Computed values

## Cr-Rh-Co compound CrRh2Co in I4/mmm, neutral C interstitial, 32-atom supercell, referenced to the pure elements
PBEsol results
remark: doubtful
formation energy: 0.0 eV

## Hf4ZrC4N in R3m
r2SCAN results
density of states N(E) averaged over approximately E_F ± 0.4 eV: 0.141 states/eV per atom

## La-Pd-Au-In compound LaPdAuIn in R3m
PBEsol results
second-order elastic constant C13: 59.32 GPa
second-order elastic constant C33: 86.33 GPa
second-order elastic constant C44: 31.33 GPa
ν_H: 0.347
aggregate compressional wave velocity V_P: 3.372 km s⁻¹
aggregate shear-wave velocity V_S: 1.631 km s⁻¹

## scandium telluride (Sc2Te) in I4/mmm, neutral Sc-on-Te antisite defect, supercell of 30 atoms, under scandium-rich conditions
PBEsol results
formation energy: 1.6 eV

## WCo2Pt in I-4m2, (100) surface, 3.7 Å film
r2SCAN+rVV10 results
vacuum work function: 4.9 eV

## Ti2RhNiSb2 in R3m, (11-20) surface, 8.4 Å film
PBEsol results
surface energy σ: 1.4 J m⁻²

## (100) RbSrCl2Br surface in P4/mbm, film 11.4 angstroms in thickness
sX-LDA results
IP: 7.5 eV

## magnesium zinc oxide (MgZn6O7) in R3m, neutral H interstitial, 42-atom supercell, referenced to the pure elements
r2SCAN results
formation energy: 1.6 eV